Relaxed structures from a DFT study of the reaction SiCl4* → SiCl3* + Cl* on Si-terminated CoSi2(111) precovered with 3.4 acac per nm²

They can include metastable forms and reference structures, such as a clean host or a free molecule. Learned potentials proposed many of the starting structures, and made any amorphous part.

A slab (C25Co48H35O10Si96), relaxed in rev-vdW-DF2 with the first 72 atoms held:
214
Lattice="13.1029 0 0 -6.5515 11.3475 0 0 0 30" pbc="T T F"
Si 4.368 0 6
Si 10.919 0 6
Si 1.092 1.891 6
Si 7.643 1.891 6
Si -2.184 3.783 6
Si 4.368 3.783 6
Si 1.092 5.674 6
Si 7.643 5.674 6
Si -2.184 7.565 6
Si 4.368 7.565 6
Si -5.46 9.456 6
Si 1.092 9.456 6
Co 2.184 0 6.772
Co 8.735 0 6.772
Co -1.092 1.891 6.772
Co 5.46 1.891 6.772
Co 2.184 3.783 6.772
Co 8.735 3.783 6.772
Co -1.092 5.674 6.772
Co 5.459 5.674 6.772
Co -4.368 7.565 6.772
Co 2.184 7.565 6.772
Co -1.092 9.456 6.772
Co 5.459 9.456 6.772
Si 0 0 7.544
Si 6.551 0 7.544
Si 3.276 1.891 7.544
Si 9.827 1.891 7.544
Si 0 3.783 7.544
Si 6.551 3.783 7.544
Si -3.276 5.674 7.544
Si 3.276 5.674 7.544
Si 0 7.565 7.544
Si 6.551 7.565 7.544
Si -3.276 9.456 7.544
Si 3.276 9.456 7.544
Si 2.184 0 9.088
Si 8.735 0 9.088
Si -1.092 1.891 9.088
Si 5.46 1.891 9.088
Si 2.184 3.783 9.088
Si 8.735 3.783 9.088
Si -1.092 5.674 9.088
Si 5.459 5.674 9.088
Si -4.368 7.565 9.088
Si 2.184 7.565 9.088
Si -1.092 9.456 9.088
Si 5.459 9.456 9.088
Co 0 0 9.861
Co 6.551 0 9.861
Co 3.276 1.891 9.861
Co 9.827 1.891 9.861
Co 0 3.783 9.861
Co 6.551 3.783 9.861
Co -3.276 5.674 9.861
Co 3.276 5.674 9.861
Co 0 7.565 9.861
Co 6.551 7.565 9.861
Co -3.276 9.456 9.861
Co 3.276 9.456 9.861
Si 4.368 0 10.633
Si 10.919 0 10.633
Si 1.092 1.891 10.633
Si 7.643 1.891 10.633
Si -2.184 3.783 10.633
Si 4.368 3.783 10.633
Si 1.092 5.674 10.633
Si 7.643 5.674 10.633
Si -2.184 7.565 10.633
Si 4.368 7.565 10.633
Si -5.46 9.456 10.633
Si 1.092 9.456 10.633
Si 13.09 0.007 12.189
Si 3.254 1.892 12.175
Si 9.819 1.881 12.18
Si 0.01 3.78 12.182
Si 6.537 3.767 12.183
Si 3.282 5.662 12.175
Si 9.823 5.676 12.179
Si 0.013 7.563 12.177
Si 6.566 7.557 12.174
Si -3.291 9.449 12.176
Si 3.274 9.455 12.181
Si -0.007 11.342 12.187
Co -2.178 3.781 12.898
Co 7.644 5.66 12.937
Co -2.184 7.571 12.935
Co 4.388 7.558 12.937
Co -2.204 11.342 12.911
Co 10.895 0.007 12.982
Co 1.081 1.901 12.954
Co 7.644 1.869 12.953
Co 4.34 3.766 12.967
Co 1.107 5.655 12.96
Co 1.099 9.472 12.972
Co 7.638 9.46 12.957
Si 2.204 7.563 13.633
Si 2.172 0.011 13.709
Si 5.452 1.881 13.683
Si 12.003 1.896 13.72
Si 8.737 3.763 13.681
Si 5.459 5.646 13.673
Si -1.081 5.687 13.66
Si 8.726 7.563 13.707
Si -1.094 9.452 13.667
Si 5.448 9.467 13.655
Si 2.181 3.777 13.794
Si 2.182 11.343 13.799
Si -2.17 3.848 15.154
Si -2.221 11.291 15.178
Si 10.876 0.026 15.32
Si 1.082 1.896 15.26
Si 7.646 1.892 15.269
Si 4.327 3.748 15.306
Si 7.697 5.595 15.262
Si 1.148 5.667 15.292
Si 4.423 7.537 15.253
Si -2.219 7.565 15.26
Si -5.42 9.471 15.286
Si 1.126 9.47 15.316
Co 5.502 5.593 15.936
Co -1.064 5.721 15.944
Co 2.233 7.582 15.883
Co 5.478 9.478 15.899
Co 2.207 0.046 16.039
Co 5.395 1.873 15.967
Co 11.936 1.913 16.048
Co 8.822 3.719 15.99
Co 8.719 7.543 16.005
Co -1.11 9.411 15.953
Co 2.137 3.789 16.152
Co 2.152 11.333 16.159
Si -0.108 3.814 16.542
Si -0.107 11.335 16.487
Si 0 0.048 16.621
Si 6.563 7.483 16.591
Si -3.243 5.663 16.673
Si 0.109 7.537 16.725
Si 6.67 3.664 16.763
Si 3.268 5.778 16.762
Si 3.321 9.366 16.792
Si -3.347 9.472 16.793
Si 3.548 1.457 17.202
Si 10.098 2.377 17.262
H 4.789 4.364 17.91
O 9.143 0.967 17.976
O 2.565 2.816 17.956
O 5.809 7.998 18.068
H -1.251 9.165 18.143
O 0.298 7.349 18.515
O 6.836 3.363 18.558
O 3.064 5.844 18.56
O 3.38 9.37 18.578
O -3.611 9.451 18.629
O 4.168 0.875 18.787
O 10.565 3.023 18.876
H 1.041 10.4 18.932
H 6.579 0.515 18.97
C 4.847 4.444 18.998
H 1.043 4.71 19
C -1.484 8.695 19.117
C 8.643 0.904 19.202
C 2.104 2.851 19.207
H 0.007 3.273 19.17
H 8.049 7.498 19.345
C 7.469 0.03 19.419
C -0.604 7.678 19.423
C 5.965 7.892 19.355
C 0.951 3.738 19.51
C 5.997 3.844 19.469
C 3.822 5.248 19.474
H 7.027 6.076 19.461
C -2.785 8.986 19.53
C 7.137 7.113 19.826
C 3.753 8.996 19.78
C 3.731 1.18 19.986
C 10.095 2.695 20.051
C 9.165 1.678 20.236
C 2.674 2.058 20.2
C 4.964 8.412 20.171
H -1.017 5.789 20.278
H 1.746 8.885 20.527
H 0.725 11.242 20.491
H 0.884 3.896 20.597
C -0.637 6.77 20.607
H -1.619 10.961 20.817
C 6.446 3.715 20.887
C 3.488 5.545 20.902
H 2.647 6.248 20.945
H 7.233 7.114 20.919
C -3.344 8.774 20.906
C 2.734 9.231 20.863
H 7.412 4.229 21.031
H 10.292 4.586 21.016
H 0.385 6.607 20.981
H -4.28 9.338 21.018
C 4.45 0.544 21.135
H 6.622 2.656 21.135
H -3.566 7.708 21.074
H 2.653 10.306 21.088
H 8.761 1.524 21.236
H 2.301 2.177 21.218
C 10.574 3.534 21.191
H 5.088 8.263 21.244
H -1.43 3.502 21.26
H 3.219 4.622 21.442
H 4.344 5.999 21.425
H -1.265 7.152 21.42
H 5.238 1.216 21.518
H 5.707 4.126 21.585
H -2.627 9.086 21.677
H 3.008 8.707 21.787
H 3.759 0.347 21.968
H 10.146 3.2 22.145
